With hybrid DFT (HSE06), we obtain for a thin (100)-oriented layer of Co₂IrHf₂ (about 10 Å thick (on the ordered crystal's own axes), with Ru for the outermost Co) an electronic density of states near the Fermi level (within about 0.2 eV) of 0.544 states/eV per atom.

With hybrid DFT (HSE06), we obtain for Ir₃V₂Mg(1 0 1) surface in P4/mmm, tetragonal (8.2 Å film) a work function Φ of 4.28 eV.

With SevenNet-l3i5 (machine-learned potential), we obtain for BiSbGe₂O₇ in C2, monoclinic an atomic volume of 15.1 Å3/atom.

Calculations on the (111) surface of Ba6Sr2Pd in Fm-3m (7.2 Å film) with optB88-vdW yield a work function Φ of 2.30 eV.